Calculated properties

- Ca3Bi2O (Cmcm): r2SCAN+rVV10 magnetization M 0.0 Bohr magnetons per atom
- CdInPSe (Pmn21): DFT (r2SCAN) magnetization M 0.0 Bohr magnetons per atom
- orthorhombic Ca2Au3Sb (calcium gold antimonide) (#25): DFT (r2SCAN) magnetization M 0.0 Bohr magnetons per atom
- AuAl35N36 (P3m1): DFT (r2SCAN) (remark: the magnetic order is undecided) magnetization M 0.0 Bohr magnetons per atom
- tetragonal MgHgS2 (magnesium mercury sulfide) (#115): hybrid DFT (HSE06) magnetization M 0.0 Bohr magnetons per atom
- O1-LiTiS2: DFT (r2SCAN) (remark: the magnetic order is undecided) magnetization M 0.2 Bohr magnetons per atom
- tetragonal Dy-Cu-Al compound DyCu4Al8 (#139): revTPSS (remark: 4f moments left out) magnetization M 0.0 Bohr magnetons per atom
- monoclinic Sc6As5Se (#12): DFT (r2SCAN) magnetization M 0.0 Bohr magnetons per atom
- hexagonal Sr-Ag compound SrAg (#194): r2SCAN+rVV10 magnetization M 0.0 Bohr magnetons per atom
- trigonal La8ZrTi7Sb8O48 (#149): hybrid DFT (HSE06) magnetization M 0.0 Bohr magnetons per atom
- monoclinic LaGaSe2 (lanthanum gallium selenide) (#6): DFT (r2SCAN) magnetization M 0.0 Bohr magnetons per atom
- cubic Mg24Zn7TiTe32 (magnesium zinc titanium telluride) (#215): r2SCAN+rVV10 (remark: the magnetic order is undecided) magnetization M 0.0 Bohr magnetons per atom